Formula	Symmetry	Method	Result
BiInLi$_2$	Fm$\bar{3}$m	r2SCAN+rVV10	density 6.46 g/cm³; energy above competing phases 33 meV/atom; cohesive energy 2.50 eV/atom; states at Fermi level 0.05 per eV per atom
Mg2Ti3CoBi3	P63/mcm	r2SCAN+rVV10	density 7.96 g/cm³; cohesive energy 3.53 eV/atom; states at Fermi level 0.596 per eV per atom